ZnO, Sn substituting for Zn (Sn$_{\mathrm{Zn}}$), charge +1, spin 1/2, about C3v symmetry, nucleus: Zn with 4 O at 1.94 to 2.05 Å, 3.29 Å from the atom with the most spin, mean of 3 alike by DD-PBE0 on HSE06 geometries (remark: probably depends on the cell's size; the isotropic part lacks core polarization) => isotropic part of the zinc-67 hyperfine coupling 16.1 MHz, ⁶⁷Zn dipolar hyperfine coupling T (A∥ = a$_{iso}$ + 2T) 0.27 MHz
InGaZnO$_{4}$ in P2/m, Li substituting for Zn (Li$_{\mathrm{Zn}}$), Ga and Zn ordered in rows, charge 0, spin 1/2, about C1 symmetry, nucleus: Zn with 4 O at 1.97 to 2.03 Å, 2.03 Å from the atom with the most spin by DFT-HSE06 (remark: the isotropic part lacks core polarization) => isotropic part of the zinc-67 hyperfine coupling -13.9 MHz, ⁶⁷Zn dipolar hyperfine coupling T (A∥ = a$_{iso}$ + 2T) -0.76 MHz